DFT results

compound, space group, theory, remark, "energy of mixing ΔE_mix (reference states: Mn3SnN and Ni3SnN, both in space group Pm-3m) [meV/atom]"
MnNi5Sn2N2, I4/mmm, WC, doubtful: it includes the strain energy of another functional's geometry, -48.61